First-principles data

| formula | symmetry | functional | result |
|---|---|---|---|
| C24H26N4 | P-1 | r2SCAN+rVV10 | mean Bader basin volume (C) 11.1 Å³; mean Bader basin volume (H) 6.3 Å³; mean Bader basin volume (N) 13.0 Å³ |
| rhombohedral Ni3GaGe3 | R-3 | r2SCAN | unscreened plasma energy of free electrons 4.32 eV; least unscreened plasma energy over polarisations 3.99 eV; lowest plasmon 17.87 eV; sunlight absorbed by an opaque piece 44 %; daylight through a 10 nm film 22 %; width of hyperbolic range 0.00 eV |
| monoclinic Ba3Zn4In2 | C2/m | r2SCAN | unscreened plasma energy of free electrons 2.58 eV; least unscreened plasma energy over polarisations 1.78 eV; lowest plasmon 9.54 eV; plasmonic quality −ε1/ε2 at 633 nm 0.50; sunlight absorbed by an opaque piece 42 %; daylight through a 10 nm film 38 % |
| C14H24FeKN8 | I4/m | r2SCAN+rVV10 shifted to the HSE06 gap | refractive index at long wavelengths 1.61; electronic permittivity 2.61; refractive index at 589 nm 1.63; birefringence at long wavelengths 0.009; birefringence at 589 nm 0.011; Abbe number 49 |